rhombohedral AlLaO3 (R-3c), Sr at the La position (Sr_La), spin magnetic moments of 1 and 0 μB in charge states 0 and -1, respectively; DD-r2SCAN (remark: from an extrapolated curve; such values missed their lab check); relaxation energy (charge 0, from the geometry of charge -1): 0.88 eV; Huang Rhys factor (charge 0, from the geometry of charge -1): 24
A-type La2O3, Sn at the La position (Sn_La), total magnetic moment 0 μB for q = +1 and 1 μB for q = 0, metastable configuration at q = 0; hybrid DFT (HSE06) (remark: one charge is never the lowest (negative U); such values missed their lab check); relaxation energy (charge +1, from the geometry of charge 0): 2.20 eV
α-Al2O3 (R-3c), Zn at the Al position (Zn_Al), spin magnetic moments of 2 and 1 μB in charge states +1 and 0, respectively; hybrid DFT (HSE06) (remark: such values missed their lab check); relaxation energy (charge +1, from the geometry of charge 0): 0.71 eV; Huang Rhys factor (charge +1, from the geometry of charge 0): 9.6; effective phonon energy (charge +1, along the +1/0 configuration coordinate): 54 meV; relaxation energy (charge 0, from the geometry of charge +1): 0.79 eV; Huang Rhys factor (charge 0, from the geometry of charge +1): 10; effective phonon energy (charge 0, along the +1/0 configuration coordinate): 60 meV
4H-CSi, pair made of antisite Si on the C sublattice and an interstitial F atom (Si_C–F_i), k configuration on the C sublattice, M(q = +3) = 0 μ_B, M(q = +2) = 1 μ_B; DFT (r2SCAN) (remark: one charge is never the lowest (negative U); such values missed their lab check); relaxation energy (charge +3, from the geometry of charge +2): 1.32 eV; Huang Rhys factor (charge +3, from the geometry of charge +2): 28; effective phonon energy (charge +3, along the +3/+2 configuration coordinate): 45 meV; effective phonon energy (charge +2, along the +3/+2 configuration coordinate): 36 meV
polar orthorhombic HfO2 (Pca21), Si at the Hf position (Si_Hf), spin magnetic moments of 1 and 0 μB in charge states -1 and -2, respectively; HISS (remark: such values missed their lab check); relaxation energy (charge -1, from the geometry of charge -2): 1.51 eV; Huang Rhys factor (charge -1, from the geometry of charge -2): 33; effective phonon energy (charge -1, along the -1/-2 configuration coordinate): 42 meV; relaxation energy (charge -2, from the geometry of charge -1): 1.27 eV; Huang Rhys factor (charge -2, from the geometry of charge -1): 29; effective phonon energy (charge -2, along the -1/-2 configuration coordinate): 38 meV
beta-Ga2O3 (C2/m), Re at the Ga position (Re_Ga), Ga sublattice position coordinated by 6 O atoms, mean separation 2.00 Å, total spin magnetization 1 μB (charge state +3), 2 μB (charge state +2); HISS (remark: such values missed their lab check); relaxation energy (charge +3, from the geometry of charge +2): 1.09 eV; Huang Rhys factor (charge +3, from the geometry of charge +2): 26; effective phonon energy (charge +3, along the +3/+2 configuration coordinate): 36 meV; relaxation energy (charge +2, from the geometry of charge +3): 1.14 eV; Huang Rhys factor (charge +2, from the geometry of charge +3): 27; effective phonon energy (charge +2, along the +3/+2 configuration coordinate): 36 meV
rutile O2Sn (P42/mnm), Co at the Sn position (Co_Sn), total magnetic moment 3 μB for q = 0 and 4 μB for q = -1, metastable configuration at q = 0; hybrid DFT (HSE06) (remark: a lower electronic state was found; such values missed their lab check); relaxation energy (charge 0, from the geometry of charge -1): 0.77 eV; Huang Rhys factor (charge 0, from the geometry of charge -1): 15; effective phonon energy (charge 0, along the 0/-1 configuration coordinate): 42 meV; relaxation energy (charge -1, from the geometry of charge 0): 0.97 eV; Huang Rhys factor (charge -1, from the geometry of charge 0): 19; effective phonon energy (charge -1, along the 0/-1 configuration coordinate): 45 meV
diamond-cubic Ge (Fd-3m), pair made of substitutional B and substitutional N (B_Ge–N_Ge), spin magnetic moments of 2 and 1 μB in charge states -2 and -3, respectively; DFT (r2SCAN) (remark: one charge is never the lowest (negative U); the spin is unsure; a lower electronic state was found; it has rearranged away from the named sites; the pair isn't bound at some charges; one charge would lose its carrier to a band; such values missed their lab check); relaxation energy (charge -2, from the geometry of charge -3): 0.07 eV; Huang Rhys factor (charge -2, from the geometry of charge -3): 5.5; effective phonon energy (charge -2, along the -2/-3 configuration coordinate): 13 meV; effective phonon energy (charge -3, along the -2/-3 configuration coordinate): 13 meV; emission width at 0 K (hole capture at charge -3): 0.06 eV
hexagonal BN, antisite B on the N sublattice (B_N), spin magnetic moments of 0 and 1 μB in charge states 0 and -1, respectively; DD-r2SCAN (remark: such values missed their lab check); relaxation energy (charge 0, from the geometry of charge -1): 0.42 eV; Huang Rhys factor (charge 0, from the geometry of charge -1): 7.6; effective phonon energy (charge 0, along the 0/-1 configuration coordinate): 43 meV; relaxation energy (charge -1, from the geometry of charge 0): 0.39 eV; Huang Rhys factor (charge -1, from the geometry of charge 0): 7.2; effective phonon energy (charge -1, along the 0/-1 configuration coordinate): 40 meV
diamond cubic Si (Fd-3m), pair made of substitutional Ge and an interstitial N atom (Ge_Si–N_i), total magnetic moment 1 μB for q = 0 and 0 μB for q = -1, metastable configuration at q = 0; DFT (r2SCAN) (remark: such values missed their lab check); relaxation energy (charge 0, from the geometry of charge -1): 0.09 eV; Huang Rhys factor (charge 0, from the geometry of charge -1): 4.5; effective phonon energy (charge 0, along the 0/-1 configuration coordinate): 20 meV; relaxation energy (charge -1, from the geometry of charge 0): 0.11 eV; Huang Rhys factor (charge -1, from the geometry of charge 0): 6.6; effective phonon energy (charge -1, along the 0/-1 configuration coordinate): 17 meV
zinc-blende AsGa, pair made of Be at the Ga position and an As vacancy defect (Be_Ga–v_As), spin magnetic moments of 1 and 0 μB in charge states -1 and -2, respectively; DD-r2SCAN (remark: one charge is never the lowest (negative U); the pair isn't bound at some charges; such values missed their lab check); relaxation energy (charge -1, from the geometry of charge -2): 0.41 eV; relaxation energy (charge -2, from the geometry of charge -1): 0.52 eV
wurtzite GaN, pair made of In at the Ga position and an interstitial H atom (In_Ga–H_i), total magnetic moment 1 μB for q = 0 and 0 μB for q = -1, metastable configuration at q = 0; HISS (remark: one charge is never the lowest (negative U); the pair isn't bound at some charges; such values missed their lab check); relaxation energy (charge 0, from the geometry of charge -1): 0.90 eV; Huang Rhys factor (charge 0, from the geometry of charge -1): 21; effective phonon energy (charge 0, along the 0/-1 configuration coordinate): 38 meV; relaxation energy (charge -1, from the geometry of charge 0): 1.14 eV; Huang Rhys factor (charge -1, from the geometry of charge 0): 24; effective phonon energy (charge -1, along the 0/-1 configuration coordinate): 45 meV
β-N4Si3, pair made of P at the Si position and an interstitial O atom (P_Si–O_i), spin magnetic moments of 1 and 0 μB in charge states 0 and -1, respectively; hybrid DFT (HSE06) (remark: it has rearranged away from the named sites; such values missed their lab check); relaxation energy (charge 0, from the geometry of charge -1): 0.88 eV; Huang Rhys factor (charge 0, from the geometry of charge -1): 12; effective phonon energy (charge 0, along the 0/-1 configuration coordinate): 66 meV; relaxation energy (charge -1, from the geometry of charge 0): 0.95 eV; Huang Rhys factor (charge -1, from the geometry of charge 0): 12; effective phonon energy (charge -1, along the 0/-1 configuration coordinate): 74 meV
HfO4Si (I41/amd), Sc at the Hf position (Sc_Hf), spin magnetic moments of 1 and 0 μB in charge states 0 and -1, respectively; DD-r2SCAN (remark: the same atoms are lower as another defect; from an extrapolated curve; such values missed their lab check); relaxation energy (charge 0, from the geometry of charge -1): 1.14 eV; Huang Rhys factor (charge 0, from the geometry of charge -1): 29
wurtzite AlN, pair made of Si at the Al position and a N vacancy defect (Si_Al–v_N), spin magnetic moments of 0 and 1 μB in charge states -2 and -3, respectively; HISS (remark: one charge is never the lowest (negative U); such values missed their lab check); relaxation energy (charge -2, from the geometry of charge -3): 1.13 eV; relaxation energy (charge -3, from the geometry of charge -2): 1.33 eV
monoclinic ZrO2 (P21/c), Ni on Zr's site, net spin 2 μB at charge +2 and 1 μB at charge +1, in a metastable form at charge +1; DD-r2SCAN (remark: the same atoms are lower as another defect; from an extrapolated curve; such values missed their lab check); relaxation energy (charge +2, from the geometry of charge +1): 1.13 eV; Huang Rhys factor (charge +2, from the geometry of charge +1): 28
rutile (O2Ti), Re at the Ti position (Re_Ti), total magnetic moment 1 μB for q = +2 and 2 μB for q = +1, metastable configuration at q = +1; hybrid DFT (HSE06) (remark: depends on the cell's size; such values missed their lab check); relaxation energy (charge +2, from the geometry of charge +1): 0.89 eV; Huang Rhys factor (charge +2, from the geometry of charge +1): 19; effective phonon energy (charge +2, along the +2/+1 configuration coordinate): 39 meV; relaxation energy (charge +1, from the geometry of charge +2): 0.84 eV; Huang Rhys factor (charge +1, from the geometry of charge +2): 19; effective phonon energy (charge +1, along the +2/+1 configuration coordinate): 37 meV
quartz (O2Si) (P3221), pair made of Ge at the Si position and Zr at the Si position (Ge_Si–Zr_Si), spin magnetic moments of 0 and 1 μB in charge states 0 and -1, respectively; HISS (remark: the same atoms are lower as another defect; the pair isn't bound at some charges; from an extrapolated curve; such values missed their lab check); relaxation energy (charge -1, from the geometry of charge 0): 3.60 eV
indium gallium zinc oxide InGaZnO4 (P2/m), pair made of antisite Ga on the Zn sublattice and the O self-interstitial (Ga_Zn–O_i), cation-ordered cell, M = 1 μB at charge 0, M = 0 μB at charge -1; DFT (r2SCAN) (remark: one charge is never the lowest (negative U); such values missed their lab check); relaxation energy (charge 0, from the geometry of charge -1): 0.85 eV; Huang Rhys factor (charge 0, from the geometry of charge -1): 33; effective phonon energy (charge 0, along the 0/-1 configuration coordinate): 20 meV; relaxation energy (charge -1, from the geometry of charge 0): 1.29 eV; Huang Rhys factor (charge -1, from the geometry of charge 0): 49; effective phonon energy (charge -1, along the 0/-1 configuration coordinate): 23 meV
2H-S2W (P63/mmc), C at the S position (C_S), spin magnetic moments of 1 and 0 μB in charge states -1 and -2, respectively; DD-r2SCAN (remark: an unsure charge correction; such values missed their lab check); relaxation energy (charge -1, from the geometry of charge -2): 0.11 eV; Huang Rhys factor (charge -1, from the geometry of charge -2): 5.1; effective phonon energy (charge -1, along the -1/-2 configuration coordinate): 21 meV; relaxation energy (charge -2, from the geometry of charge -1): 0.12 eV; Huang Rhys factor (charge -2, from the geometry of charge -1): 5.4; effective phonon energy (charge -2, along the -1/-2 configuration coordinate): 23 meV
zinc-blende GaSb, Ti at the Ga position (Ti_Ga), spin magnetic moments of 1 and 2 μB in charge states 0 and -1, respectively; DFT (r2SCAN) (remark: such values missed their lab check); relaxation energy (charge 0, from the geometry of charge -1): 0.04 eV; Huang Rhys factor (charge 0, from the geometry of charge -1): 3.0; effective phonon energy (charge 0, along the 0/-1 configuration coordinate): 13 meV; relaxation energy (charge -1, from the geometry of charge 0): 0.04 eV; Huang Rhys factor (charge -1, from the geometry of charge 0): 2.9; effective phonon energy (charge -1, along the 0/-1 configuration coordinate): 14 meV
wurtzite ZnO (P63mc), S on O's site next to a vacancy of O, net spin 1 μB at charge +1 and 0 μB at charge 0; hybrid DFT (HSE06) (remark: one charge is never the lowest (negative U); such values missed their lab check); relaxation energy (charge +1, from the geometry of charge 0): 1.00 eV; Huang Rhys factor (charge +1, from the geometry of charge 0): 57; effective phonon energy (charge +1, along the +1/0 configuration coordinate): 15 meV; relaxation energy (charge 0, from the geometry of charge +1): 1.06 eV; Huang Rhys factor (charge 0, from the geometry of charge +1): 46; effective phonon energy (charge 0, along the +1/0 configuration coordinate): 20 meV
zinc-blende GaP, Ni at the Ga position (Ni_Ga), spin magnetic moments of 3 and 2 μB in charge states 0 and -1, respectively; hybrid DFT (HSE06) (remark: such values missed their lab check); relaxation energy (charge 0, from the geometry of charge -1): 0.17 eV; Huang Rhys factor (charge 0, from the geometry of charge -1): 8.1; effective phonon energy (charge 0, along the 0/-1 configuration coordinate): 19 meV; relaxation energy (charge -1, from the geometry of charge 0): 0.18 eV; Huang Rhys factor (charge -1, from the geometry of charge 0): 8.4; effective phonon energy (charge -1, along the 0/-1 configuration coordinate): 20 meV
cubic O3Y2 (Ia-3), Cu at the Y position (Cu_Y), Y sublattice position coordinated by 6 O atoms, mean separation 2.28 Å, total spin magnetization 2 μB (charge state +2), 1 μB (charge state +1); DFT (r2SCAN) (remark: the same atoms are lower as another defect; the spin is unsure; one charge would lose its carrier to a band; from an extrapolated curve; such values missed their lab check); relaxation energy (charge +2, from the geometry of charge +1): 0.62 eV; Huang Rhys factor (charge +2, from the geometry of charge +1): 18
zinc-blende InP, Cr at the In position (Cr_In), spin magnetic moments of 2 and 3 μB in charge states +1 and 0, respectively; hybrid DFT (HSE06) (remark: may be a broken-symmetry spin state; such values missed their lab check); relaxation energy (charge +1, from the geometry of charge 0): 0.18 eV; Huang Rhys factor (charge +1, from the geometry of charge 0): 11; effective phonon energy (charge +1, along the +1/0 configuration coordinate): 15 meV; relaxation energy (charge 0, from the geometry of charge +1): 0.20 eV; Huang Rhys factor (charge 0, from the geometry of charge +1): 12; effective phonon energy (charge 0, along the +1/0 configuration coordinate): 16 meV
bixbyite In2O3, pair made of Zn at the In position and an In vacancy defect (Zn_In–v_In), 6-fold O-coordinated In site (mean distance 2.18 Å) and 6-fold O-coordinated In site (mean distance 2.19 Å), total magnetic moment 4 μB for q = +2 and 3 μB for q = +1; DD-r2SCAN (remark: the same atoms are lower as another defect; the spin is unsure; such values missed their lab check); relaxation energy (charge +2, from the geometry of charge +1): 1.03 eV; Huang Rhys factor (charge +2, from the geometry of charge +1): 33; effective phonon energy (charge +2, along the +2/+1 configuration coordinate): 27 meV; relaxation energy (charge +1, from the geometry of charge +2): 1.16 eV; Huang Rhys factor (charge +1, from the geometry of charge +2): 34; effective phonon energy (charge +1, along the +2/+1 configuration coordinate): 30 meV
zinc-blende SeZn, antisite Se on the Zn sublattice (Se_Zn), spin magnetic moments of 0 and 1 μB in charge states +2 and +1, respectively; hybrid DFT (HSE06) (remark: such values missed their lab check); relaxation energy (charge +2, from the geometry of charge +1): 0.72 eV; Huang Rhys factor (charge +2, from the geometry of charge +1): 45; effective phonon energy (charge +2, along the +2/+1 configuration coordinate): 15 meV; relaxation energy (charge +1, from the geometry of charge +2): 0.94 eV; Huang Rhys factor (charge +1, from the geometry of charge +2): 59; effective phonon energy (charge +1, along the +2/+1 configuration coordinate): 15 meV
zinc-blende CdTe, Ti at the Cd position (Ti_Cd); r2SCAN+rVV10 with HSE06 band edges (remark: unreliable, as a larger cell changes the relaxation energy greatly; this method missed its lab check on levels); relaxation energy (hole capture at charge 0): 0.21 eV; mean phonon energy (hole capture at charge 0): 17 meV